Simulation summary

Task: estimate the optB86b-vdW result for the Vac_Sb^0 defect in ordered GaAs0.6Sb0.4 (I-4m2) (30-atom supercell, referenced to the pure elements) (remark: doubtful: it includes the strain energy of another functional's geometry).
Answer: ΔE_f 2.30 eV

Task: estimate the HSE06 result for the H_i^0 defect in Hf4ZnN2 (P21/m) (28-atom supercell, referenced to the pure elements) (remark: doubtful: it includes the strain energy of another functional's geometry).
Answer: ΔE_f -0.54 eV